Calculated properties

r2SCAN meta-GGA predicts that rock-salt MgS (Fm$\bar{3}$m, cubic) ((001) plane strained biaxially by +3%, remaining dimensions unchanged) has a calculated minimum direct band gap of 3.941 eV.